Simulation summary

wurtzite ZnS (P63mc), (10-10) surface, 10.0 Å film by LAK => ionization energy 6.38 eV [observed: ZnS (phase not stated): ionisation energy 7.5 eV (photothreshold)]
akimotoite (MgSiO₃), (112̄0) facet, 9.4 Å slab by r2SCAN => ionization energy 6.96 eV
zircon-type VBiO₄ (1 1 0) surface, 5.2 Å slab by HSE06 => ionization energy 8.80 eV
SnGeSi (Cm), (010) surface, 6.3 Å film, hydrogen-capped by PBEsol => ionization energy 4.71 eV
β-Si3N4 (P63/m), (0001) surface, 7.3 Å film by PBE => ionization energy 5.76 eV
Hf2ZrSe6 (C2/m), sheet, 2 layers by rev-vdW-DF2 => ionization energy 5.64 eV
anatase TiO₂ (1 1 0) surface (#141), 4.0 Å slab by HSE06 => ionization energy 6.97 eV [observed: TiO2 (anatase, I41/amd): ionisation energy 7.3 eV (valence band maximum relative to vacuum)]
K2NiF4-type PbBa₂O₄ (0 0 1) surface, 13.3 Å slab by optB88-vdW => ionization energy 3.70 eV
BN (Fmm2), sheet, 2 layers by rev-vdW-DF2 => ionization energy 5.92 eV
α-SnO, two-dimensional structure, 4-layer stack by LDA => ionization energy 4.49 eV [observed: SnO (P4/nmm): ionisation energy 4.65 eV (film, p-type, measured in air, photoelectron spectroscopy in air)]
NbP (1 1 0) surface (#109), 8.2 Å slab by PBE => ionization energy 3.80 eV
GaIn₃Se₃S, two-dimensional structure by rev-vdW-DF2 => ionization energy 6.12 eV